{"formula": "Ru3Ta", "sg": "Pm-3m, cubic", "xc": "DFT (PBE)", "bulk elastic modulus [GPa]": 277}
{"formula": "wurtzite cadmium selenide", "xc": "PBEsol+D3(BJ)", "bulk elastic modulus [GPa]": 63, "measured": "bulk modulus 53 GPa"}
{"formula": "HCoS2", "sg": "Cmcm, orthorhombic", "xc": "PET-OMat-S (machine-learned potential)", "bulk elastic modulus [GPa]": 95}
{"formula": "RuPtO4", "sg": "Cmmm", "xc": "SevenNet-l3i5 (machine-learned potential)", "bulk elastic modulus [GPa]": 245}
{"formula": "TiTaC2", "sg": "P4/mmm", "xc": "DFT (PBEsol)", "bulk elastic modulus [GPa]": 309}
{"formula": "ordered Sn0.5Ge0.5Se0.5Te0.5", "sg": "R3m, rhombohedral", "xc": "DFT-LDA", "bulk elastic modulus [GPa]": 46}
{"formula": "Mo2TaGeSi5", "sg": "Cm, monoclinic", "xc": "MACE-MPA-0 (machine-learned potential)", "bulk elastic modulus [GPa]": 219}
{"formula": "calcium titanate", "sg": "Pm-3m, cubic", "case": "fixed SrTiO3 cell", "xc": "PET-OMAD-S+D3(BJ) (machine-learned potential)", "bulk elastic modulus [GPa]": 162, "measured": "CaTiO3 (perovskite, Pnma): bulk modulus 177 GPa (isotropic aggregate)"}
{"formula": "NiLuP", "sg": "F-43m, cubic", "xc": "DFT (PBE)", "bulk elastic modulus [GPa]": 117}
{"formula": "ordered Hf0.5Ti0.5SnO4", "sg": "C2/m, monoclinic", "xc": "SevenNet-l3i5 (machine-learned potential)", "bulk elastic modulus [GPa]": 190}
{"formula": "Cu6S4SeTe", "sg": "P3m1, trigonal", "xc": "PET-MAD-S 1.6 (machine-learned potential)", "bulk elastic modulus [GPa]": 84}
{"formula": "W2MoN3", "sg": "I4/mmm, tetragonal", "xc": "DFT (PBE)", "bulk elastic modulus [GPa]": 341}